Simulation summary

Formula	Symmetry	Case	Theory	Remark	Result
Ga3AlP4 (gallium aluminum phosphide)	P-43m	cadmium substitutional on gallium (Cd_Ga), an ordered alloy	DFT-r2SCAN	-	Bader charge of the Cd atom in charge state 0 0.59 e; Bader charge of the Cd atom in charge state -1 0.58 e
normal spinel magnesium aluminium oxide	-	cadmium substitutional on magnesium (Cd_Mg)	DFT-r2SCAN	-	Bader charge of the Cd atom in charge state 0 1.28 e
CdF2(111)	-	top Cd atom (originally bonded to 7 F) carrying 1 Me2amd (the surface has 1 F fewer; Me2amd = N,N'-dimethylacetamidinate), 1.50 nm² cell	r2SCAN+rVV10	a state may be metastable	QTAIM charge of the Cd atom 1.44 e; sum of the Bader charges of the ligands -0.46 e; displacement of the Cd atom toward the vacuum -0.01 Å; length of the shortest bond between Cd and a surface atom 2.25 Å; CN of Cd to the surface (remaining bonds, excluding ligands) 6